PBEsol gives wurtzite Al0.75Sc0.25N with Zn on 8.33% of the cation sites and Hf on 8.33% of the cation sites (stress-free, one quasi-random Al28Sc12Hf4Zn4N48 cell, single domain) (remark: not checked against measurements) a C11 of 284 GPa, a C12 of 145 GPa, a C13 of 132 GPa, a C33 of 183 GPa and a C44 of 89 GPa.